DFT results

| Formula | System | Theory | Remark | ¹¹⁵In isotropic hyperfine coupling constant [MHz] | Smallest-magnitude principal value of the ¹¹⁵In hyperfine tensor [MHz] | A_mid(¹¹⁵In) (hyperfine principal value of intermediate magnitude) [MHz] | Largest-magnitude principal value of the ¹¹⁵In hyperfine tensor [MHz] |
|---|---|---|---|---|---|---|---|
| low-density amorphous InGaZnO4 (5.53 g/cm³) | In atom (neighbours O at 2.10, 2.17, 2.17, 2.23, 2.26 and 2.32 Å; nearest metal Zn at 3.03 Å; 4.86 Å from the defect) at an O vacancy (charge +1; the missing O was bonded to 2 In and 1 Zn; nearest metals In at 2.1 Å, In at 2.1 Å, Zn at 2.7 Å, Zn at 3.6 Å and Zn at 3.7 Å) | HSE06 on r²SCAN geometries | not checked against measurements; a learned potential made the glass; it may ionize in a larger cell; this method's Ga and In couplings were 30 to 70% too small in two measured radicals; the isotropic part lacks core polarization; this form is never the stable one in HSE06 | 198 | 194 | 194 | 207 |
| amorphous indium gallium zinc oxide with an atomic ratio of In:Ga:Zn = 1:2:1 | In atom (neighbours O at 2.06, 2.09, 2.10, 2.13, 2.30 and 2.62 Å; nearest metal Ga at 2.95 Å; 4.78 Å from the defect) at an O vacancy (charge +1; the missing O was bonded to 1 In, 2 Ga and 1 Zn; nearest metals Ga at 1.8 Å, In at 1.9 Å, Ga at 2.1 Å, Zn at 2.5 Å and Zn at 3.5 Å) | HSE06 on r²SCAN geometries | not checked against measurements; a learned potential made the glass; this method's Ga and In couplings were 30 to 70% too small in two measured radicals; the isotropic part lacks core polarization; this form is never the stable one in HSE06 | 26.3 | 25.1 | 25.1 | 28.7 |
| amorphous indium gallium zinc oxide with an atomic ratio of In:Ga:Zn = 2:3:1 | In atom (neighbours O at 2.10, 2.16, 2.20 and 2.32 Å; nearest metal Ga at 3.02 Å; 2.14 Å from the defect) with the most spin in its sphere at an O vacancy (charge +1; the missing O was bonded to 1 In, 1 Ga and 1 Zn; nearest metals Ga at 1.7 Å, Zn at 2.0 Å, In at 2.1 Å, In at 3.2 Å and Zn at 3.5 Å) | LAK on r²SCAN geometries | not checked against measurements; a learned potential made the glass; the isotropic part lacks core polarization; this form is never the stable one in HSE06 | 5589 | 5482 | 5483 | 5801 |
| a-In-Ga-O (cation ratio In:Ga = 1:5) | In atom (neighbours O at 2.09, 2.13, 2.16 and 2.20 Å; nearest metal Ga at 3.25 Å; 1.96 Å from the defect) with the most spin in its sphere at an O vacancy (charge +1; the missing O was bonded to 1 In and 2 Ga; nearest metals Ga at 1.8 Å, In at 2.0 Å, Ga at 2.5 Å, Ga at 3.4 Å and Ga at 3.5 Å) | LAK on r²SCAN geometries | not checked against measurements; a learned potential made the glass; the isotropic part lacks core polarization | 3768 | 3698 | 3701 | 3906 |
| amorphous indium gallium zinc oxide with an atomic ratio of In:Ga:Zn = 5:1:3 | In atom (neighbours O at 2.03, 2.12, 2.20, 2.22 and 2.25 Å; nearest metal Zn at 3.14 Å; 2.03 Å from the defect) at an O vacancy holding one H (charge 0; as H on metal; the missing O was bonded to 2 In, 1 Ga and 1 Zn; nearest metals In at 2.0 Å, In at 2.0 Å, In at 2.6 Å, In at 3.3 Å and Ga at 3.5 Å) | r²SCAN | not checked against measurements; a learned potential made the glass; the structure isn't a minimum in HSE06; it may ionize in a larger cell; this method's Ga and In couplings were 30 to 70% too small in two measured radicals; the isotropic part lacks core polarization; this form is never the stable one in HSE06 | 933 | 899 | 903 | 997 |
| amorphous indium gallium zinc oxide with an atomic ratio of In:Ga:Zn = 2:1:1 | In atom (neighbours O at 2.06, 2.09, 2.11 and 2.32 Å; nearest metal Ga at 3.13 Å; 1.92 Å from the defect) with the most spin in its sphere at an O vacancy (charge +1; the missing O was bonded to 4 In; nearest metals In at 1.9 Å, In at 2.3 Å, In at 2.5 Å, In at 2.7 Å and In at 3.6 Å) | LAK on r²SCAN geometries | not checked against measurements; a learned potential made the glass; the isotropic part lacks core polarization; this form is never the stable one in HSE06 | 2352 | 2267 | 2270 | 2519 |
| amorphous indium gallium zinc oxide with an atomic ratio of In:Ga:Zn = 1:3:6 | In atom (neighbours O at 2.12, 2.13, 2.18, 2.24, 2.25 and 2.33 Å; nearest metal Zn at 2.94 Å; 4.27 Å from the defect) at an O vacancy (charge +1; the missing O was bonded to 1 Ga and 3 Zn; nearest metals Ga at 1.7 Å, Zn at 2.1 Å, Zn at 2.4 Å, Zn at 2.7 Å and Zn at 3.3 Å) | HSE06 on r²SCAN geometries | not checked against measurements; a learned potential made the glass; this method's Ga and In couplings were 30 to 70% too small in two measured radicals; the isotropic part lacks core polarization; this form is never the stable one in HSE06 | 115 | 112 | 113 | 120 |
| a-In-Ga-O (cation ratio In:Ga = 1:1) | In atom (neighbours O at 2.03, 2.06, 2.06 and 2.09 Å; nearest metal Ga at 3.25 Å; 2.54 Å from the defect) at interstitial H (charge 0; as H on metal; nearest metals In at 1.9 Å, Ga at 2.3 Å, In at 2.5 Å, Ga at 2.9 Å and In at 3.1 Å) | LAK on r²SCAN geometries | a learned potential made the glass; the structure isn't a minimum in HSE06; the isotropic part lacks core polarization; this form is never the stable one in HSE06 | -100 | -96.0 | -98.0 | -104 |
| amorphous indium gallium zinc oxide with an atomic ratio of In:Ga:Zn = 1:3:2 | In atom (neighbours O at 2.10, 2.19, 2.24, 2.26 and 2.60 Å; nearest metal Ga at 2.99 Å; 2.18 Å from the defect) at an O vacancy holding one H (charge 0; as H on metal; the missing O was bonded to 1 In and 3 Ga; nearest metals Ga at 1.7 Å, In at 2.2 Å, Ga at 2.3 Å, Ga at 2.4 Å and Ga at 3.0 Å) | LAK on r²SCAN geometries | not checked against measurements; a learned potential made the glass; the isotropic part lacks core polarization; this form is never the stable one in HSE06 | 1475 | 1412 | 1415 | 1598 |
| amorphous indium gallium zinc oxide with an atomic ratio of In:Ga:Zn = 4:2:3 | In atom (neighbours O at 2.13, 2.20, 2.21, 2.26, 2.26 and 2.33 Å; nearest metal Zn at 3.10 Å; 4.94 Å from the defect) at an O vacancy (charge +1; the missing O was bonded to 3 In and 1 Zn; nearest metals Zn at 2.0 Å, In at 2.1 Å, In at 2.5 Å, In at 3.0 Å and Zn at 3.6 Å) | LAK on r²SCAN geometries | not checked against measurements; a learned potential made the glass; it may ionize in a larger cell; the isotropic part lacks core polarization; this form is never the stable one in HSE06 | 172 | 167 | 168 | 180 |
| amorphous indium gallium zinc oxide with an atomic ratio of In:Ga:Zn = 2:1:2 | In atom (neighbours O at 2.02, 2.03, 2.14 and 2.22 Å; nearest metal Zn at 2.97 Å; 2.06 Å from the defect) at an O vacancy (charge +1; the missing O was bonded to 1 In, 1 Ga and 1 Zn; nearest metals Ga at 1.7 Å, Zn at 1.9 Å, In at 2.1 Å, Zn at 3.3 Å and In at 3.4 Å) | r²SCAN | not checked against measurements; a learned potential made the glass; this method's Ga and In couplings were 30 to 70% too small in two measured radicals; the isotropic part lacks core polarization; this form is never the stable one in HSE06 | 518 | 485 | 486 | 585 |